DFT results

[SevenNet-0 (machine-learned potential)] BaPdS2 (Imma, orthorhombic): bulk modulus K = 57 GPa
[DFT-PBEsol] STO (SrTiO3) (Imma, orthorhombic): distance from Ti to its farthest first-shell neighbor = 1.954 Å